Computed values

La<sub>3</sub>PTe<sub>2</sub> (space group P-3m1) was studied in r²SCAN+rVV10, where its mean Bader basin volume (La) equals 23.9 Å³, its mean Bader basin volume (P) equals 33.4 Å³ and its mean Bader basin volume (Te) equals 42.1 Å³. Ca2C2I (space group P-1) was studied in r2SCAN, where its mean Bader basin volume (Ca) equals 14.2 Å³, its mean Bader basin volume (C) equals 18.6 Å³ and its mean Bader basin volume (I) equals 47.5 Å³. BaBi5 (space group Cmmm) was studied in r²SCAN+rVV10, where its mean Bader basin volume (Ba) equals 28.3 Å³ and its mean Bader basin volume (Bi) equals 34.6 Å³. Within r2SCAN, Pt<sub>3</sub>RhCo<sub>2</sub> (space group Cmmm) is found to have a mean Bader basin volume (Co) of 10.0 Å³, a mean Bader basin volume (Rh) of 13.9 Å³ and a mean Bader basin volume (Pt) of 16.4 Å³. Within r²SCAN+rVV10, Pt<sub>2</sub>PoSe<sub>3</sub> (space group C2/m) is found to have a mean Bader basin volume (Pt) of 18.8 Å³, a mean Bader basin volume (Po) of 30.2 Å³ and a mean Bader basin volume (Se) of 27.0 Å³. Within r2SCAN, AgPt<sub>9</sub>Rh<sub>2</sub> (space group P4/mmm) is found to have a mean Bader basin volume (Rh) of 13.4 Å³, a mean Bader basin volume (Pt) of 15.8 Å³ and a mean Bader basin volume (Ag) of 13.3 Å³. Within r2SCAN, IrRu (space group P-6m2) is found to have a mean Bader basin volume (Ru) of 13.0 Å³ and a mean Bader basin volume (Ir) of 14.7 Å³. Al<sub>4</sub>CuPt (space group P4/mmm) was studied in r2SCAN, where its mean Bader basin volume (Pt) equals 37.8 Å³, its mean Bader basin volume (Cu) equals 28.4 Å³ and its mean Bader basin volume (Al) equals 8.2 Å³. Within r2SCAN, Au<sub>2</sub>SrGe<sub>2</sub> (space group P4/nmm) is found to have a mean Bader basin volume (Sr) of 18.8 Å³, a mean Bader basin volume (Au) of 25.2 Å³ and a mean Bader basin volume (Ge) of 19.2 Å³. Within r²SCAN+rVV10, Ag<sub>2</sub>KCs<sub>3</sub>H<sub>6</sub> (space group P-3m1) is found to have a mean Bader basin volume (Cs) of 41.1 Å³, a mean Bader basin volume (K) of 22.2 Å³, a mean Bader basin volume (Ag) of 32.6 Å³ and a mean Bader basin volume (H) of 13.5 Å³. GaCo<sub>5</sub>Ti<sub>4</sub> (space group P4/mmm) was studied in r2SCAN, where its mean Bader basin volume (Ti) equals 9.7 Å³, its mean Bader basin volume (Co) equals 15.7 Å³ and its mean Bader basin volume (Ga) equals 12.9 Å³. ZnIr<sub>2</sub>Ge (space group P4/mmm) was studied in r2SCAN, where its mean Bader basin volume (Ir) equals 17.4 Å³, its mean Bader basin volume (Zn) equals 9.8 Å³ and its mean Bader basin volume (Ge) equals 10.7 Å³. Within r2SCAN, ZnY<sub>8</sub>Se<sub>4</sub>S<sub>3</sub> (space group R-3m) is found to have a mean Bader basin volume (Y) of 16.0 Å³, a mean Bader basin volume (Zn) of 31.2 Å³, a mean Bader basin volume (Se) of 31.6 Å³ and a mean Bader basin volume (S) of 27.8 Å³. Within r²SCAN+U, NiPt2O6 (space group P-31m) is found to have a mean Bader basin volume (Ni) of 9.1 Å³, a mean Bader basin volume (Pt) of 11.8 Å³ and a mean Bader basin volume (O) of 10.6 Å³. Within r2SCAN, GaY<sub>2</sub>Si<sub>2</sub> (space group Immm) is found to have a mean Bader basin volume (Y) of 16.2 Å³, a mean Bader basin volume (Ga) of 21.6 Å³ and a mean Bader basin volume (Si) of 24.2 Å³. Within r2SCAN, LaHfNi4Al2 (space group P-6m2) is found to have a mean Bader basin volume (La) of 22.6 Å³, a mean Bader basin volume (Hf) of 13.7 Å³, a mean Bader basin volume (Ni) of 18.9 Å³ and a mean Bader basin volume (Al) of 8.9 Å³. Within r2SCAN, Ga<sub>3</sub>LaCaO<sub>7</sub> (space group P2<sub>1</sub>) is found to have a mean Bader basin volume (Ca) of 13.1 Å³, a mean Bader basin volume (La) of 18.6 Å³, a mean Bader basin volume (Ga) of 8.8 Å³ and a mean Bader basin volume (O) of 15.5 Å³. Within r2SCAN, CoIrSb2 (space group P-3m1) is found to have a mean Bader basin volume (Co) of 12.3 Å³, a mean Bader basin volume (Ir) of 20.4 Å³ and a mean Bader basin volume (Sb) of 19.9 Å³. Within r2SCAN, Cu(O2)F (space group Pmn21) is found to have a mean Bader basin volume (Cu) of 8.6 Å³, a mean Bader basin volume (O) of 10.3 Å³ and a mean Bader basin volume (F) of 11.9 Å³. Zn<sub>2</sub>AgMg (space group P4mm) was studied in r2SCAN, where its mean Bader basin volume (Mg) equals 6.2 Å³, its mean Bader basin volume (Ag) equals 23.5 Å³ and its mean Bader basin volume (Zn) equals 17.5 Å³. SnPt<sub>2</sub>SrSb (space group P4/nmm) was studied in r2SCAN, where its mean Bader basin volume (Sr) equals 19.0 Å³, its mean Bader basin volume (Pt) equals 26.2 Å³, its mean Bader basin volume (Sn) equals 21.3 Å³ and its mean Bader basin volume (Sb) equals 22.8 Å³. Within r2SCAN, Al<sub>2</sub>LaBaGe<sub>2</sub> (space group P-3m1) is found to have a mean Bader basin volume (Ba) of 29.4 Å³, a mean Bader basin volume (La) of 24.9 Å³, a mean Bader basin volume (Al) of 15.2 Å³ and a mean Bader basin volume (Ge) of 35.5 Å³. Within r2SCAN, Mg4Rh5Ga (space group P4/mmm) is found to have a mean Bader basin volume (Mg) of 5.1 Å³, a mean Bader basin volume (Rh) of 22.6 Å³ and a mean Bader basin volume (Ga) of 11.3 Å³. Ba3TlBr (space group P21/m) was studied in r²SCAN+rVV10, where its mean Bader basin volume (Ba) equals 38.0 Å³, its mean Bader basin volume (Tl) equals 64.2 Å³ and its mean Bader basin volume (Br) equals 39.3 Å³.